First-principles data

formula, system, method, remark, bare-surface work function Φ_0 [eV]
bare Ru(0001) substrate, "ordered monolayer of the thiol C12H10S (R-SH → RS* + ½ H2, R = biphenyl-4-yl), 4.54 molecules per nm², 2 per cell", optB88-vdW on rev-vdW-DF2 geometries, not checked against measurements; noisy by about 0.05 eV, 5.32